First-principles data

## a-GaZnO (Ga:Zn = 5:1), O atom (bonded to 3 Ga at 1.83 to 1.92 Å) (the 2nd highest in coupling of 3 such), sample 6, generated by quenching, no defect introduced
r²SCAN with semicore states results
remark: such values missed their lab check; a learned potential made the glass
oxygen-17 quadrupolar coupling C_Q: 5.42 MHz

## amorphous Ga-Zn oxide (Ga:Zn = 1:2), O atom (bonded to 2 Ga and 1 Zn; 2.86 Å from the defect) at an O vacancy (charge 0; the missing O was bonded to 1 Ga and 2 Zn; nearest metals Ga at 1.5 Å, Zn at 1.5 Å, Zn at 1.9 Å, Ga at 3.0 Å and Zn at 3.3 Å)
HSE06 on r²SCAN geometries results
remark: such values missed their lab check; a learned potential made the glass
oxygen-17 quadrupolar coupling C_Q: 4.48 MHz

## a-InZnO (In:Zn = 1:1), O atom (bonded to 1 In and 2 Zn; to 2 In and 2 Zn without the defect; 3.12 Å from the defect) at an O vacancy (charge +2; the missing O was bonded to 1 In and 2 Zn; nearest metals Zn at 2.1 Å, Zn at 2.1 Å, In at 2.5 Å, In at 3.4 Å and Zn at 3.5 Å)
r²SCAN results
remark: such values missed their lab check; a learned potential made the glass
oxygen-17 quadrupolar coupling C_Q: 4.54 MHz
quadrupole asymmetry parameter η: 0.53

## amorphous indium gallium zinc oxide with an atomic ratio of In:Ga:Zn = 1:3:6, O atom (bonded to 1 In and 3 Zn; 2.61 Å from the defect) at interstitial H (charge +1; as a hydroxyl; nearest metals Zn at 2.4 Å, Zn at 2.4 Å, Zn at 2.5 Å, In at 2.8 Å and Ga at 2.8 Å)
HSE06 on r²SCAN geometries results
remark: such values missed their lab check; a learned potential made the glass; includes a lasting rearrangement of the glass
oxygen-17 quadrupolar coupling C_Q: 2.70 MHz

## amorphous indium gallium zinc oxide with an atomic ratio of In:Ga:Zn = 1:4:1, O atom (bonded to 3 Ga and 1 Zn; to 2 Ga and 1 Zn without the defect; 3.43 Å from the defect) at interstitial H (charge -1; as a hydroxyl; nearest metals Ga at 2.4 Å, Ga at 2.5 Å, Ga at 2.6 Å, Ga at 3.0 Å and In at 3.1 Å)
LAK on r²SCAN geometries results
remark: such values missed their lab check; a learned potential made the glass; metals trap two of the electrons, and in HSE06 such forms are almost never as stable as charge +1
oxygen-17 quadrupolar coupling C_Q: -2.27 MHz

## a-InGaO (In:Ga = 1:2), O atom (bonded to 1 In and 2 Ga at 1.82 to 2.12 Å) (the higher in coupling of 2 such), sample 6, generated by quenching, no defect introduced
LAK on r²SCAN geometries results
remark: such values missed their lab check; a learned potential made the glass
oxygen-17 quadrupolar coupling C_Q: 4.82 MHz

## a-InZnO (In:Zn = 1:5), O atom (bonded to 4 Zn; 3.74 Å from the defect) at interstitial H (charge +1; as a hydroxyl; nearest metals Zn at 2.3 Å, Zn at 2.4 Å, Zn at 2.5 Å, Zn at 2.6 Å and Zn at 3.1 Å)
HSE06 on r²SCAN geometries results
remark: such values missed their lab check; a learned potential made the glass
oxygen-17 quadrupolar coupling C_Q: -3.56 MHz

## amorphous In-Ga-Zn oxide (In:Ga:Zn = 3:2:1), O atom (bonded to 1 In and 2 Ga; 2.75 Å from the defect) at an O vacancy holding one H (charge -1; as H on metal; the missing O was bonded to 2 In and 2 Ga; nearest metals Ga at 1.7 Å, Ga at 1.9 Å, In at 2.9 Å, In at 3.4 Å and In at 3.4 Å)
HSE06 on r²SCAN geometries results
remark: such values missed their lab check; a learned potential made the glass; it may ionize in a larger cell; metals trap two of the electrons, and in HSE06 such forms are almost never as stable as charge +1; includes a lasting rearrangement of the glass
oxygen-17 quadrupolar coupling C_Q: 4.70 MHz

## a-InGaO (In:Ga = 3:1), O atom (bonded to 2 In and 1 Ga at 1.82 to 2.17 Å) (the higher in coupling of 2 such), sample 6, generated by quenching, no defect introduced
LAK on r²SCAN geometries results
remark: such values missed their lab check; a learned potential made the glass
oxygen-17 quadrupolar coupling C_Q: 5.84 MHz

## a-GaZnO (Ga:Zn = 2:1), O atom (neighbours Ga at 1.86 Å (which has 4 O), Ga at 1.88 Å (4 O), Zn at 1.95 Å (4 O); 2.94 Å from the defect) at an O vacancy (charge +2; the missing O was bonded to 2 Ga and 1 Zn; nearest metals Ga at 2.3 Å, Ga at 2.5 Å, Ga at 2.6 Å, Zn at 3.1 Å and Ga at 3.4 Å)
r²SCAN results
remark: such values missed their lab check; a learned potential made the glass
oxygen-17 quadrupolar coupling C_Q: 5.47 MHz
quadrupole asymmetry parameter η: 0.38

## amorphous indium gallium zinc oxide with an atomic ratio of In:Ga:Zn = 2:1:3, O atom (bonded to 2 In, 1 Ga and 1 Zn at 1.96 to 2.25 Å), sample 3, generated by quenching, no defect introduced
LAK on r²SCAN geometries results
remark: such values missed their lab check; a learned potential made the glass
oxygen-17 quadrupolar coupling C_Q: 1.59 MHz

## amorphous In-Ga oxide (In:Ga = 1:5), O atom (bonded to 1 In and 2 Ga at 1.88 to 2.10 Å), defect-free, quenched sample 3
r²SCAN with semicore states results
remark: such values missed their lab check; a learned potential made the glass
oxygen-17 quadrupolar coupling C_Q: 6.76 MHz

## melt-quenched amorphous InGaZnO4 (quench rate 3 K/ps), O atom (bonded to 2 Ga and 2 Zn; 3.76 Å from the defect) at interstitial H (charge +1; as a hydroxyl; nearest metals Ga at 2.2 Å, Zn at 2.4 Å, Zn at 2.4 Å, Zn at 2.5 Å and In at 2.7 Å)
HSE06 on r²SCAN geometries results
remark: such values missed their lab check; a learned potential made the glass
oxygen-17 quadrupolar coupling C_Q: 4.07 MHz

## a-GaZnO (Ga:Zn = 1:1), O atom (bonded to 1 Ga and 3 Zn; 2.52 Å from the defect) at an O vacancy holding one H (charge +1; as H on metal; the missing O was bonded to 2 Ga and 2 Zn; nearest metals Ga at 1.8 Å, Ga at 2.1 Å, Zn at 2.4 Å, Zn at 2.4 Å and Zn at 3.5 Å)
HSE06 on r²SCAN geometries results
remark: such values missed their lab check; a learned potential made the glass
oxygen-17 quadrupolar coupling C_Q: -3.67 MHz

## amorphous indium gallium zinc oxide with an atomic ratio of In:Ga:Zn = 2:3:1, O atom (bonded to 2 In, 1 Ga and 1 Zn; 2.69 Å from the defect) at an O vacancy holding one H (charge -1; as H on metal; the missing O was bonded to 1 In, 1 Ga and 1 Zn; nearest metals In at 1.8 Å, Zn at 2.1 Å, Ga at 2.3 Å, In at 3.2 Å and In at 3.3 Å)
HSE06 on r²SCAN geometries results
remark: such values missed their lab check; a learned potential made the glass; it may ionize in a larger cell; metals trap two of the electrons, and in HSE06 such forms are almost never as stable as charge +1; includes a lasting rearrangement of the glass
oxygen-17 quadrupolar coupling C_Q: -2.57 MHz

## a-InZnO (In:Zn = 5:1), O atom (bonded to 2 In and 2 Zn; 3.79 Å from the defect) at an O vacancy holding one H (charge +1; as H on metal; the missing O was bonded to 3 In; nearest metals In at 2.0 Å, In at 2.0 Å, In at 2.2 Å, Zn at 3.3 Å and In at 3.6 Å)
r²SCAN results
remark: such values missed their lab check; a learned potential made the glass
oxygen-17 quadrupolar coupling C_Q: 3.55 MHz
quadrupole asymmetry parameter η: 0.40

## a-GaZnO (Ga:Zn = 1:5), O atom (bonded to 1 Ga and 3 Zn; 3.49 Å from the defect) at an O vacancy (charge 0; the missing O was bonded to 1 Ga and 2 Zn; nearest metals Zn at 1.6 Å, Zn at 1.6 Å, Ga at 2.4 Å, Zn at 2.7 Å and Zn at 2.8 Å)
LAK on r²SCAN geometries results
remark: such values missed their lab check; a learned potential made the glass; the sign means little, as η is near 1
oxygen-17 quadrupolar coupling C_Q: 3.13 MHz

## a-InZnO (In:Zn = 1:3), O atom (bonded to 5 Zn; to 4 Zn without the defect; 3.86 Å from the defect) at an O vacancy (charge +2; the missing O was bonded to 1 In and 3 Zn; nearest metals Zn at 2.1 Å, Zn at 2.1 Å, In at 2.5 Å, Zn at 2.8 Å and In at 3.3 Å)
LAK on r²SCAN geometries results
remark: such values missed their lab check; a learned potential made the glass
oxygen-17 quadrupolar coupling C_Q: 2.35 MHz

## amorphous indium gallium zinc oxide with an atomic ratio of In:Ga:Zn = 2:1:2, O atom (bonded to 1 In and 3 Zn; 2.87 Å from the defect) at interstitial H (charge -1; as H on metal; nearest metals Ga at 1.7 Å, In at 1.8 Å, Zn at 3.0 Å, In at 3.0 Å and Zn at 3.1 Å)
HSE06 on r²SCAN geometries results
remark: such values missed their lab check; a learned potential made the glass; usually not the lowest form at this charge; includes a lasting rearrangement of the glass
oxygen-17 quadrupolar coupling C_Q: -0.92 MHz

## amorphous Ga2O3, O atom (bonded to 3 Ga at 1.85 to 1.95 Å), defect-free, quenched sample 5
LAK on r²SCAN geometries results
remark: such values missed their lab check; a learned potential made the glass
oxygen-17 quadrupolar coupling C_Q: 4.65 MHz

## amorphous In-Ga oxide (In:Ga = 2:1), O atom (neighbours Ga at 1.93 Å (which has 6 O), Ga at 2.02 Å (5 O), In at 2.22 Å (6 O), In at 2.23 Å (6 O); 3.0 Å from the defect) at an O vacancy (charge +2; the missing O was bonded to 2 In and 1 Ga; nearest metals Ga at 2.0 Å, In at 2.2 Å, In at 2.6 Å, In at 3.0 Å and Ga at 3.4 Å)
LAK on r²SCAN geometries results
remark: such values missed their lab check; a learned potential made the glass; the sign means little, as η is near 1
oxygen-17 quadrupolar coupling C_Q: 2.07 MHz
quadrupole asymmetry parameter η: 0.93

## amorphous indium gallium zinc oxide with an atomic ratio of In:Ga:Zn = 2:1:1, O atom (bonded to 1 In and 2 Ga; 3.27 Å from the defect) at interstitial H (charge -1; as a hydroxyl; nearest metals Ga at 2.4 Å, In at 2.5 Å, Ga at 2.7 Å, Zn at 2.7 Å and In at 2.7 Å)
r²SCAN results
remark: such values missed their lab check; a learned potential made the glass; metals trap two of the electrons, and in HSE06 such forms are almost never as stable as charge +1; includes a lasting rearrangement of the glass
oxygen-17 quadrupolar coupling C_Q: 4.14 MHz
quadrupole asymmetry parameter η: 0.59

## amorphous indium gallium zinc oxide with an atomic ratio of In:Ga:Zn = 3:1:1, O atom (bonded to 2 In and 1 Zn; 3.52 Å from the defect) at an O vacancy with one H 3.9 Å away (charge -1; as H on metal; the missing O was bonded to 2 In and 1 Zn; the metals nearest to the vacant site are Ga at 1.1 Å, Zn at 1.8 Å, Zn at 2.0 Å, In at 3.3 Å and Zn at 3.4 Å)
HSE06 on r²SCAN geometries results
remark: such values missed their lab check; a learned potential made the glass; it may ionize in a larger cell; metals trap two of the electrons, and in HSE06 such forms are almost never as stable as charge +1
oxygen-17 quadrupolar coupling C_Q: 4.63 MHz

## amorphous indium gallium zinc oxide with an atomic ratio of In:Ga:Zn = 5:1:6, O atom (bonded to 3 In and 1 Zn; 2.59 Å from the defect) at an O vacancy with one H 2.0 Å away (charge -1; as H on metal; the missing O was bonded to 1 In, 1 Ga and 1 Zn; the metals nearest to the vacant site are Zn at 1.6 Å, Ga at 1.7 Å, In at 2.3 Å, Zn at 3.4 Å and In at 3.4 Å)
LAK on r²SCAN geometries results
remark: such values missed their lab check; a learned potential made the glass; it may ionize in a larger cell; metals trap two of the electrons, and in HSE06 such forms are almost never as stable as charge +1
oxygen-17 quadrupolar coupling C_Q: -2.89 MHz

## amorphous indium gallium zinc oxide with an atomic ratio of In:Ga:Zn = 10:1:1, O atom (bonded to 3 In and 1 Ga; 3.77 Å from the defect) at interstitial H (charge +1; as a hydroxyl; nearest metals Zn at 2.5 Å, In at 2.7 Å, In at 2.8 Å, In at 2.8 Å and In at 3.4 Å)
HSE06 on r²SCAN geometries results
remark: such values missed their lab check; a learned potential made the glass
oxygen-17 quadrupolar coupling C_Q: 3.38 MHz